Computed values

HSE06 run on Zr3N4 in Pnma, Pr on Zr's site, site 4c at 0.23 0.25 0.85 (remark: 4f levels left out) finished: transition level above valence band (0/-1) = 0.00 eV, transition level below conduction band (0/-1) = 1.98 eV
HSE06 run on cubic Sc2O3 in Ia-3, Zr on Sc's site next to a vacancy of O finished: transition level above valence band (+3/+2) = 3.01 eV, transition level below conduction band (+3/+2) = 2.69 eV, transition level above valence band (+2/+1) = 3.67 eV, transition level below conduction band (+2/+1) = 2.02 eV, transition level above valence band (+1/0) = 4.88 eV, transition level below conduction band (+1/0) = 0.82 eV